Simulation summary

formula  symmetry  system  method  remark  electron-wind coefficient K, the wind's effective charge times the resistivity (negative if pushed along the electron flow) (current along the jump) [μΩ cm]
Ru  No. 194  hop of a host Ru atom into an adjacent Ru vacancy, jump vector (1, 1, 0) in fractional coordinates, jump length 2.7 Å  PBEsol + a wind-force scattering model  the same calculation in r2SCAN missed its lab check; its sign is often wrong in transition metals  126